First-principles data

| Crystal | Symmetry | System | experiment | Functional | Remark | Result |
|---|---|---|---|---|---|---|
| Hf6AgSb2 | P-62m | - | - | SevenNet-l3i5 (machine-learned potential) | - | bulk modulus B 116 GPa |
| NaAlP2S6 | Fdd2 | As_S center (site 2 of 3), 1/24 substitution | - | DFT (PBEsol) | - | calculated energy separation between the highest filled and lowest empty states 0.595 eV |
| As2Se3 | P-3m1 | 2D form, 1L | bulk As2Se3 (phase not stated): optical gap = 1.78 eV (single crystal, 298 K, photon energy where absorption coefficient is 100 cm-1) | HSE06+D3 | - | calculated band gap 1.15 eV |
| Ti3Ta2NbRu6 | I4/mmm | V_Ru⁰ center (next to 2 Nb, 2 Ta and 4 Ti), vs. pure elements, 24 atoms/cell | - | r²SCAN+SOC | doubtful: it includes the strain energy of another functional's geometry | E_form 1.67 eV |
| Al6Ge5 | R-3c | - | - | rMS-RPBEl | - | calculated widest gap in the density of states around EF 0.560 eV; calculated energy separation between the highest filled and lowest empty states 0.560 eV |
| RbBrF2 | R-3m | - | - | PET-MAD-S 1.6 (machine-learned potential) | - | lowest zone-centre optic mode frequency (negative when imaginary) 71.59 cm-1 |
| Sc10BC | C2/m | - | - | DFT (PBEsol) | - | theoretical density 3.095 g/cc; nearest-neighbor distance averaged over all atoms 2.728 Å; length of lattice vector a 26.91 Å; b-axis lattice constant 3.238 Å; c-axis lattice parameter 5.829 Å; lattice parameter β (conventional cell) 93.61 ° |
| RbCaH2F | P4/mmm | Ba_Rb center, 1/6 substitution | - | DFT (PBEsol) | - | calculated widest gap in the density of states around EF 2.646 eV; calculated energy separation between the highest filled and lowest empty states 0.000 eV |
| Hg2NbF6 | P-31m | - | - | DFT (PBEsol) | - | electronic density of states near the Fermi level (within about 0.2 eV) 0.072 states/eV per atom |
| 1T-VS2 | - | Sb_V center, 1/9 substitution | - | rVV10 | - | electronic density of states near the Fermi level (within about 0.4 eV) 0.610 states/eV per atom; spin polarisation in the vicinity of the Fermi level 9.55 %; total magnetization of the cell 0.975 Bohr magnetons; largest atomic spin magnetic moment 0.383 Bohr magnetons |
| Zr2CoGa | P2_1/m | (010) surface plane, slab thickness = 7.5 Å | - | HSE06 hybrid DFT | - | calculated band gap 0.00 eV |
| Nb6RuIn | Pm-3 | - | - | DFT-LDA | - | electronic density of states near the Fermi level (within about 0.4 eV) 0.817 states/eV per atom |
| Sr2Sn3O8 | C2/m | - | - | DFT (PBEsol) | - | lowest zone-centre optic mode frequency (negative when imaginary) 109.1 cm-1 |
| VPdS2 | P-6m2 | (11-20) surface plane, slab thickness = 9.2 Å | - | WC | doubtful: it includes the strain energy of another functional's geometry | γ_surf 1.15 J/m^2 |
| Ta5As2P3 | P-6m2 | Si_As center, 1/6 substitution | - | HSE06 hybrid DFT | - | substitutional energy 1.24 eV |
| TiNb2Si2 | P4/mbm | (100) surface, 10.0 Å film | - | vdW-DF2 | - | work function φ 4.44 eV |
| NbW4Mo | P3m1 | V_W⁰ center (next to 3 Mo, 2 Nb and 3 W), calculated in a cell of 36 atoms | - | r2SCAN meta-GGA | - | mean outward displacement of first-shell atoms from the defect site -0.035 Å; max. displacement of host atoms 0.077 Å |
| RuIrPd | P3m1 | - | - | PET-OMAD-S (machine-learned potential) | without LO-TO splitting | top zone-centre optical mode 246 cm-1 |
| BaSr5Ti4O14 | Cmmm | - | - | rigid-ion Morse (force field) | - | S-wave velocity of the polycrystalline material 3.563 km/s; Debye characteristic temperature from elastic data 499.3 K |
| Sr2CaPt6PdB2 | P-1 | V_Pt⁰ center, calculated in a cell of 36 atoms | - | HSE06 hybrid DFT | - | electronic density of states near the Fermi level (within about 0.4 eV) 0.189 states/eV per atom |
| CsKMg2SbAs | Imm2 | - | - | BEEF-vdW | - | S-wave velocity of the polycrystalline material 1.831 km/s; Debye characteristic temperature from elastic data 186.8 K |
| RhPtNiAl3 | P4mm | (110) surface, 8.3 Å film | - | DFT (PBEsol) | - | calculated band gap 0.00 eV |
| Au3Cu2 | - | thin (001)-oriented layer, ~13 Å thick ({111} of the parent tetragonal lattice) | - | HSE06 hybrid DFT | - | work function φ 4.75 eV |
| YAlO3 | Pnma | La substituting for Y, 1 in 8 | - | optB88-vdW | doubtful: it includes the strain energy of another functional's geometry | substitutional energy 0.58 eV |
| Sc3InAl4N8 | Cm | V_Al⁰ center (site 2 of 4), vs. pure elements, 32 atoms/cell | - | r2SCAN meta-GGA | - | E_form 8.05 eV |
| MgScGa | P6_3/mmc | (10-10) surface plane, slab thickness = 12.3 Å | - | r²SCAN+SOC | - | work function φ 3.89 eV |
| Y5Bi4Te | I4/m | - | - | DFT (PBEsol) | - | average volume per atom 29.9 Å3/atom |
| Ti2CuAl | P2_1/m | (001) surface plane, slab thickness = 22.5 Å | - | EAM (force field) | - | γ_surf 1.62 J/m^2 |
| In5GaP6 | C2 | In_P⁰ center (site 1 of 3), calculated in a cell of 36 atoms | - | r2SCAN meta-GGA | - | calculated widest gap in the density of states around EF 0.431 eV; calculated energy separation between the highest filled and lowest empty states 0.042 eV |
| Hf3Co2Zn3 | P31m | Ni_Co center, 1/6 substitution | - | MS1 | - | electronic density of states near the Fermi level (within about 0.4 eV) 0.651 states/eV per atom |
| La2Ru2Al | Immm | V_Al⁰ center, vs. pure elements, 35 atoms/cell | - | HSE06 hybrid DFT | doubtful: it includes the strain energy of another functional's geometry | E_form 2.73 eV |
| Sr3Cu4Al2 | C2/m | - | - | DFT (PBEsol) | without LO-TO splitting | top zone-centre optical mode 312 cm-1 |